Computed values

Formula & System & Method & Remark & Result \\
\hline
isolated neutral H–Pt diatomic system & lowest state found, referenced to the free atoms & scalar-relativistic r2SCAN & not checked against measurements & V(r = 0.3 Å) 517.9 eV; V(r = 0.35 Å) 356.3 eV; V(r = 0.4 Å) 251.7 eV \\
SiBr$_{3}$I(ads) → SiBr$_{2}$I(ads) + Br(ads) on Si-terminated Mo$_{3}$Si(110) & - & rev-vdW-DF2 & DFT didn't follow the whole path & d$_{TS}$(Si-Br), breaking bond 2.32 Å; imaginary frequency of the transition state (magnitude, rigid slab) 34 1/cm; transition-state net Bader charge of the adsorbate -0.21 e; ZPE correction to the forward barrier -0.01 eV \\
La-substituted wurtzite GaN (16.7% cation-site substitution) & (0001) film, in-plane biaxial strain -3%, a single quasi-random Ga$_{40}$La$_{8}$N$_{48}$ configuration, best (lowest) unconstrained path found for reversing P in 48 f.u. & HSE06 on r2SCAN+rVV10 geometries & - & calculated electronic band gap (at the transition state) 2.40 eV \\
SiOCH model surface of methylated a-SiO$_{2}$ (2.8 Si-CH$_{3}$/nm², 1.4 OH/nm²) & reaction O-H* + APTES → O-Si(OEt)2(C3H8N)* + EtOH (APTES = (3-aminopropyl)triethoxysilane), 1.45 nm² supercell & r2SCAN+rVV10 & this method missed its lab check on barriers; one patch of a glass that a learned potential made; the slab may have a lower form & E$_{TS}$ − E$_{IS}$, with the adsorbed state as initial state (IS) 1.20 eV; apparent activation energy relative to the separated reactants -0.24 eV \\
a-In$_{2}$O$_{3}$:H_i & realization no. 5 of the 180-atom cell & r2SCAN + transition-state theory & a learned potential made the glass; not checked against measurements & ratio of proton to deuteron diffusion coefficients at 100 °C 2.3; ratio of proton to deuteron diffusion coefficients at 200 °C 1.9; ratio of proton to deuteron diffusion coefficients at 300 °C 1.7; ratio of proton to deuteron diffusion coefficients at 400 °C 1.6 \\
second intermediate in the aqueous cleavage of the Si-O bond of Si-OH at a corner of the cage Si4O6, whose other corners bear H (a cluster model of SiO2) by HF with H3O⁺ & 3 further explicit waters, etchant at 1 mol/L, its parts already together, associative path; at this point: adduct & B3LYP-D4/C-PCM & - & interatomic distance r(Si-O) for the bond to the departing group 1.877 Å; interatomic distance between Si and F in the new bond 1.621 Å; entering group–reaction centre–leaving group bond angle 83 degrees \\
anatase-type TiO$_{2}$ & C2/c phase under +2% (112) epitaxial strain, crystallographic axes of ideal anatase chosen so that a ≤ b & PBEsol on r2SCAN+rVV10 geometries & not checked against measurements & site-averaged aa component of the Ti Born effective charge tensor 6.52 e; average Born effective charge of Ti along the b axis 6.52 e; mean cc component of the Born effective charge tensor of Ti 5.75 e; site-averaged aa component of the O Born effective charge tensor -3.26 e; average Born effective charge of O along the b axis -3.26 e; mean cc component of the Born effective charge tensor of O -2.88 e \\
GaN (gallium(III) nitride) & H at an interstitial site complexed with a Si atom occupying a Ga lattice site ($\mathrm{H_{i}}$–$\mathrm{Si_{Ga}}$), charge 0, Cs symmetry, local vibrational mode: the 2nd highest of 11 & r²SCAN & - & fraction of the mode's kinetic energy localized on the defect's H atom 0.95; polar angle θ of the displacement relative to c (defect H) 89 degrees \\
Mo_S/V_S complex (vacancy on the opposite side of the layer) in free-standing monolayer 2H-MoS$_{2}$ & - & r2SCAN+rVV10 with spin–orbit coupling & such values missed their lab check & (1+/0) level relative to the valence band maximum 0.32 eV; (1+/0) level's depth below the conduction band minimum 1.41 eV; absolute (+1/0) transition level (vacuum level = 0) -5.81 eV; (0/1-) level relative to the valence band maximum 1.57 eV; (0/1-) level's depth below the conduction band minimum 0.16 eV; absolute (0/-1) transition level (vacuum level = 0) -4.55 eV \\
gaseous Ge(dmamp)⁻ & triplet, rearranged, anion of: (1-dimethylamino-2-methyl-2-propoxo)germanium & ωB97M-V//ωB97X-D3(BJ) & - & S–T gap E$_{singlet}$ − E$_{triplet}$ (without ZPVE) 0.48 eV \\
otherwise clean Si(001)-2×1, with one Ge atom in the nearest like top site that isn't bonded to the site & reaction H* + H* → H2(g) (recombinative desorption) at neighbouring atoms of two dimers in one row (Si-H and Si-H), 2.36 nm² cell & transition-state theory on HSE06-D3(BJ)//r2SCAN+rVV10 & r2SCAN+rVV10 missed its lab check on barriers; a bare dimer is flat rather than buckled in some state & log10 of k in 1/s for the activated step at a temperature of 400 °C -2.3; log10 of k in 1/s for the activated step at a temperature of 600 °C 1.5; log10 of k in 1/s for the activated step at a temperature of 800 °C 3.8; log10 of k in 1/s for the activated step at a temperature of 1000 °C 5.5 \\
C$_{2}$H$_{5}$⁻ + Cl dissociation channel of electron attachment to an isolated C$_{2}$H$_{5}$Cl molecule & parent molecule: chloroethane & PBE0-D3(BJ)//ωB97X-D3(BJ) & not checked against measurements & 0 K thermochemical limit for the reaction 3.93 eV \\
Si(100)-(2×1):H with one H per dimer atom & reaction Si-H* + BuPO3H2 → Si-O2P(OH)Bu* + H2 (BuPO3H2 = butylphosphonic acid), in-plane cell area 1.18 nm², pressure of the gas 10 Pa & transition-state theory on rev-vdW-DF2//r2SCAN+rVV10 & this method missed its lab check on sticking probabilities & base-10 logarithm of the per-site net rate in s⁻¹ at 150 °C, assuming no competing reactions -4.1; base-10 logarithm of the per-site net rate in s⁻¹ at 250 °C, assuming no competing reactions -3.8; base-10 logarithm of the per-site net rate in s⁻¹ at 350 °C, assuming no competing reactions -3.7; base-10 logarithm of the per-site net rate in s⁻¹ at 450 °C, assuming no competing reactions -3.5 \\
pristine Ru(0001) & reaction Hf(NEtMe)4 → Hf(NEtMe)3* + NEtMe* (Hf(NEtMe)4 = tetrakis(ethylmethylamido)hafnium) at a full inhibitor layer of pyridine (bound by pyridine → pyridine*; 2.5 per nm²), 1.57 nm² supercell & rev-vdW-DF2//r2SCAN+rVV10 & not checked against measurements; an unconfirmed saddle; the inhibitors move aside, over an unknown barrier & apparent activation energy relative to the separated reactants 0.58 eV; E$_{TS}$ − E$_{IS}$, with the adsorbed state as initial state (IS) 0.75 eV; ΔE$_{TS}$, inhibited minus uninhibited surface, each at its best site 2.90 eV \\
C$_{6}$H$_{6}$_ads on molybdenum (110) & - & rev-vdW-DF2 & - & ΔE$_{ZPE}$ upon adsorption -0.1 eV; net atoms-in-molecules (AIM) charge of the adsorbate -0.90 e; adsorbate-induced work function change, one adsorbate per 1.12 nm² -0.67 eV; highest adsorbate normal-mode frequency (harmonic approximation) 3073 1/cm \\
the reaction MoF2* → MoF* + F* on Mo/N-terminated β-Mo2N(001) & - & rev-vdW-DF2 & this method puts whole depositions too far uphill & ΔE$_{rxn}$ (species adsorbed separately) 0.26 eV \\